DFT results

[SCAN+rVV10] hexagonal CaYPd6 (space group P-6m2), neutral calcium on the palladium site (site 2 of 2), 24-atom supercell, referenced to the pure elements (remark: doubtful: it includes the strain energy of another functional's geometry): defect formation enthalpy ΔH_f = -0.43 eV
[PET-MAD-S 1.6 (machine-learned potential)] MoAl2 (space group Cmcm), (001) surface, 5.5 Å film: specific surface energy = 2.36 J/m2
[r2SCAN meta-GGA] α-titanium, substitutional strontium, with 3.12% strontium: N(E) within ~0.4 eV of E_F = 1.160 states/eV per atom
[DFT (PBEsol)] Ti4As3 (space group I-43d), Si substituting for As, 1 in 12: ΔE_sub = 0.44 eV
[HSE06 hybrid DFT] Sc3Zn2Ga (space group P-3m1), neutral Zn-on-Ga antisite, 36-atom cell: N(E) within ~0.4 eV of E_F = 0.503 states/eV per atom
[DSH] chalcopyrite zinc silicon arsenide: theoretical largest energy gap near the Fermi level = 1.809 eV, theoretical E_LUMO − E_HOMO = 1.809 eV [experimental value: band gap 1.7 eV (chalcopyrite, 300 K, direct)]
[vdW-DF-cx] monoclinic VSnS4 (space group P2_1/c), (001) slab, 12.4 Å thick: magnetic moment per atom = 0.16 Bohr magnetons per atom
[sX-LDA] TaAsO5, thin film exposing the (100) face, thickness ≈ 10 Å, indices referred to the ordered cell, Se substituted for the outermost O: theoretical direct band gap = 1.276 eV
[r2SCAN meta-GGA] cubic LuFe4Cu3O12 (space group Im-3), neutral missing oxygen atom, 40-atom supercell (remark: doubtful): N(E) within ~0.4 eV of E_F = 0.244 states/eV per atom, DOS spin polarization near E_F = -1.13 %, total spin magnetic moment of the cell = 29.87 μB, largest local spin magnetic moment μ_spin = 3.697 μB
[DFT-LDA] Sr2Ir2GaGe (space group P4mm): N(E) within ~0.4 eV of E_F = 0.481 states/eV per atom
[DFT (PBEsol)] cubic MgRuNiGa (space group F-43m), neutral nickel on the magnesium site, 32-atom supercell: N(E) within ~0.4 eV of E_F = 0.517 states/eV per atom
[r2SCAN meta-GGA] langasite Ba3Fe3Si2TaO14, neutral iron self-interstitial, 46-atom supercell (remark: not the ground state): total spin magnetic moment of the cell = 32 μB, largest local spin magnetic moment μ_spin = 3.883 μB
[r2SCAN+D3(BJ)] VPtS4 (space group C2/m), neutral Pt vacancy, 36-atom cell, from the pure elements: defect formation enthalpy ΔH_f = 3.64 eV
[HSE06 hybrid DFT] monoclinic Ti3CuAl2 (space group P2/m), (001) slab, 6.8 Å thick (remark: doubtful: it includes the strain energy of another functional's geometry): specific surface energy = 1.92 J/m2
[PET-OMat-S (machine-learned potential)] tetragonal Ba2MnO4 (space group I4/mmm) (remark: not the ground state): volume per atom = 15.5 Å^3/atom
[HSE06 hybrid DFT] CsLiPbSe2, (001) film, about 10 Å thick (on the ordered crystal's own axes), with Tl for the outermost Cs: ionization potential (IP) = 4.99 eV